Task: estimate the MACE-MPA-0 (machine-learned potential) result for Cu substituting for Zn in MgHg2Zn2Se5 (I-4m2) (1 in 10).
Answer: substitution energy E<sub>sub</sub> 1.07 eV

Task: estimate the LDA result for Ti-site Sn in corundum-type titanium sesquioxide (R-3c, No. 167) (1 out of 16) (remark: doubtful: it includes the strain energy of another functional's geometry).
Answer: substitution energy E<sub>sub</sub> 5.67 eV

Task: estimate the HSE06 result for Se-site As (next to 2 Ge and 1 Sn) in a sheet of SnGeSe<sub>2</sub> (1 out of 16).
Answer: substitution energy E<sub>sub</sub> 1.61 eV

Q: What does HSE06 give for Fe-site Mn in LiFeAl<sub>2</sub>O<sub>6</sub> (C2/m, No. 12) (1 out of 5) (remark: not the ground state; doubtful: two programs disagree under PBEsol)?
A: The substitution energy E<sub>sub</sub> is -0.28 eV.

Q: What does SevenNet-0 (machine-learned potential) give for Sb substituting for Te in Pb6S5Te (P2/m) (1 in 4)?
A: The substitution energy E<sub>sub</sub> is 0.99 eV.

Q: What does r2SCAN give for P-site Cl in zinc-blende boron monophosphide (F-43m, No. 216) (1 out of 27)?
A: The substitution energy E<sub>sub</sub> is 4.96 eV.

Task: estimate the GAM result for N-site C (site 5 of 8) in YSc<sub>4</sub>In<sub>3</sub>N<sub>8</sub> (Pm, No. 6) (1 out of 16) (remark: doubtful: it includes the strain energy of another functional's geometry).
Answer: substitution energy E<sub>sub</sub> 3.21 eV

Q: What does MACE-MPA-0 (machine-learned potential) give for Sr substituting for K (site 2 of 2) in K2CaHfSe4 (P2/m) (1 in 8)?
A: The substitution energy E<sub>sub</sub> is -1.36 eV.

Task: estimate the HSE06 result for Sn-site Pd in chalcopyrite cadmium tin diphosphide (1 out of 8).
Answer: substitution energy E<sub>sub</sub> 1.96 eV

Q: What does HSE06 give for P-site Te (site 1 of 2) in calcium monophosphide (CaP) (P-62m, No. 189) (1 out of 18) (remark: doubtful: it includes the strain energy of another functional's geometry)?
A: The substitution energy E<sub>sub</sub> is 0.77 eV.

Task: estimate the PET-OMat-S+D3(BJ) (machine-learned potential) result for S-site Sb (site 3 of 3) in Rb<sub>2</sub>Ag<sub>4</sub>S<sub>3</sub> (C2/m, No. 12) (1 out of 12).
Answer: substitution energy E<sub>sub</sub> 1.93 eV

Q: What does LDA give for Bi-site Sn in Bi<sub>2</sub>Sb<sub>2</sub>SeTe<sub>5</sub> (C2/m, No. 12) (1 out of 6) (remark: doubtful: it includes the strain energy of another functional's geometry)?
A: The substitution energy E<sub>sub</sub> is 0.17 eV.